Ta3GaAg3KO12 (No. 166) by DFT (r2SCAN) → crystal density 7.05 g cm⁻³, E_hull (compound itself excluded from the hull) 190 meV atom⁻¹, crystal binding energy relative to isolated atoms 5.47 eV/atom, density of states at the Fermi level 0.25 per eV per atom
SnAu4Cu2Pd3 (No. 47) by r²SCAN+rVV10 → crystal density 14.49 g cm⁻³, E_hull (compound itself excluded from the hull) 8 meV atom⁻¹, crystal binding energy relative to isolated atoms 4.26 eV/atom, density of states at the Fermi level 0.24 per eV per atom